Simulation summary

Calculations on ordered In0.2Al0.8As0.4Sb0.6 (space group No. 8) (+2% [010] uniaxial strain, lateral dimensions fixed) with DFT (r2SCAN) yield a lowest optical-branch frequency at the BZ center (negative for an imaginary mode) of 47.07 cm-1. With PET-OMat-S+D3(BJ) (machine-learned potential), we obtain for AgCuAl2Te4 (space group I-42m) a lowest optical-branch frequency at the BZ center (negative for an imaginary mode) of 35.03 cm-1, a κ_l,avg (300 K) of 2.438 W/mK, an in-plane (⊥ c) lattice thermal conductivity at 300 K of 2.717 W/mK, a lattice thermal conductivity κ_L along c at 300 K of 1.880 W/mK and a directionally averaged lattice thermal conductivity at 300 K without isotope scattering of 2.457 W/mK. With DFT (r2SCAN), we obtain for CdGa2Se2 (space group No. 166) a lowest optical-branch frequency at the BZ center (negative for an imaginary mode) of 11.45 cm-1. Calculations on ordered Cd0.6Hg0.4Se (space group No. 119) (+2% strain applied along the [100] axis) with Stillinger-Weber (force field) yield a lowest optical-branch frequency at the BZ center (negative for an imaginary mode) of 43.46 cm-1. Calculations on NbS2 (space group No. 166) with r2SCAN+D3(BJ) yield a lowest optical-branch frequency at the BZ center (negative for an imaginary mode) of 219.4 cm-1. With DFT (r2SCAN), we obtain for B19 TiPt (space group No. 51) a lowest optical-branch frequency at the BZ center (negative for an imaginary mode) of 70.52 cm-1. Calculations on KLaO2 (space group No. 194) with r2SCAN+D3(BJ)-ATM yield a lowest optical-branch frequency at the BZ center (negative for an imaginary mode) of 38.04 cm-1, an orientationally averaged electronic relative permittivity ε_r,∞ of 3.475, a static refractive index n(0) averaged over directions of 1.864 and an optical anisotropy Δn (n_e − n_o) of -0.194. Calculations on Zn6S3Se2Te (space group P3m1) (+1.5% biaxial strain in the (0001) plane) with DFT (PBEsol) yield a lowest optical-branch frequency at the BZ center (negative for an imaginary mode) of 31.48 cm-1. With hybrid DFT (HSE06), we obtain for BeAgAuGeS4 (space group No. 82) a lowest optical-branch frequency at the BZ center (negative for an imaginary mode) of -38.47 cm-1. With DFT (r2SCAN), we obtain for ZrNi2Si2 (space group No. 139) a lowest optical-branch frequency at the BZ center (negative for an imaginary mode) of 168.7 cm-1. Calculations on In2Bi2Se5 (space group P-3m1) (-3% biaxial strain in the (0001) plane) with BEEF-vdW yield a lowest optical-branch frequency at the BZ center (negative for an imaginary mode) of -63.79 cm-1. With hybrid DFT (HSE06), we obtain for CdCuOS (space group No. 129) (remark: doubtful: it relaxed to a cell whose proportions differ from the given one's by over 8%) a lowest optical-branch frequency at the BZ center (negative for an imaginary mode) of 15.94 cm-1. With DFT (PBEsol), we obtain for LaYCu2In6 (space group No. 38) a lowest optical-branch frequency at the BZ center (negative for an imaginary mode) of 19.20 cm-1. Calculations on ordered PbS0.4Se0.6 (space group No. 166) with DFT (PBEsol) yield a lowest optical-branch frequency at the BZ center (negative for an imaginary mode) of 32.58 cm-1. With PET-OMAD-S (machine-learned potential), we obtain for Pt2CoAl3 (space group No. 123) (+1.5% [110] uniaxial strain, lateral dimensions fixed) a lowest optical-branch frequency at the BZ center (negative for an imaginary mode) of 51.81 cm-1. Calculations on ZrAgZn2 (space group No. 225) with DFT (PBEsol) yield a lowest optical-branch frequency at the BZ center (negative for an imaginary mode) of 127.9 cm-1. Calculations on Na2HfTeO6 (space group R-3) with MACE-MPA-0 (machine-learned potential) yield a lowest optical-branch frequency at the BZ center (negative for an imaginary mode) of 65.31 cm-1. Calculations on Zr2Al (space group P63/mmc) (on the lattice of Ti2Al) with DFT (PBEsol) yield a lowest optical-branch frequency at the BZ center (negative for an imaginary mode) of 112.1 cm-1. Calculations on YGa3N4 (space group No. 160) with DFT (r2SCAN) yield a lowest optical-branch frequency at the BZ center (negative for an imaginary mode) of 42.48 cm-1. Calculations on ScCo4Zn (space group No. 216) (+4.5% strain applied along the [111] axis) with DFT (PBEsol) yield a lowest optical-branch frequency at the BZ center (negative for an imaginary mode) of 118.8 cm-1. Calculations on MgCdZnS3 (space group No. 1) with DFT (PBEsol) yield a lowest optical-branch frequency at the BZ center (negative for an imaginary mode) of 52.71 cm-1, an orientationally averaged electronic relative permittivity ε_r,∞ of 5.406 and a static refractive index n(0) averaged over directions of 2.325. Calculations on ZrMoS4 (space group No. 6) with HSE06+D3(BJ) yield a lowest optical-branch frequency at the BZ center (negative for an imaginary mode) of 121.6 cm-1. Calculations on Cu5Ga (space group No. 65) (+2% (001) biaxial strain) with PET-OMat-S (machine-learned potential) yield a lowest optical-branch frequency at the BZ center (negative for an imaginary mode) of 114.5 cm-1. Calculations on In2SbSe (space group No. 123) with DFT (PBEsol) yield a lowest optical-branch frequency at the BZ center (negative for an imaginary mode) of 20.54 cm-1.